Computed values

With LAK, we obtain for Sr4Li4AlSn3 in P3m1 (remark: doubtful: it includes the strain energy of another functional's geometry) a mixing energy relative to SrLiSn and SrLiAl in the P63/mmc structure of -5.636 meV atom⁻¹.